r2SCAN+rVV10+SOC predicts that Mo3VTe2S6 (space group Pm) (remark: doubtful: it includes the strain energy of another functional's geometry) has a formation energy referenced to the Pm phases of VMo3Te8 and VMo3S8 of -41.66 meV/atom.